First-principles data

formula, symmetry, method, result
La3RhAl3Ge2, P-62m, r²SCAN, crystal density 6.097 g/cm³; mean NN distance 2.859 Å; lattice parameter a 7.299 Å; c-axis length 4.402 Å; average distance from the Rh site to its 9 nearest neighbors 2.809 Å
ZrTa2NbSi2, Cm, r²SCAN, "crystal density 9.920 g/cm³; mean NN distance 2.636 Å; lattice parameter a 8.792 Å; b-axis length 5.131 Å; c-axis length 6.265 Å; ∠(a, c) of the conventional cell 134.5 deg"